formula & space group & case & theory & lattice thermal conductivity (a) [W/(m K)] & lattice thermal conductivity (b) [W/(m K)] & lattice thermal conductivity (c) [W/(m K)] \\
\hline
B7FO13Zn3 boracite & - & for T = 600 K & r²SCAN & 3.4 & 3.4 & 3.9 \\
tetragonal Ag2AlGaTe4 & I-4 & for T = 300 K & r2SCAN+rVV10 & 1.6 & 1.6 & 1.5 \\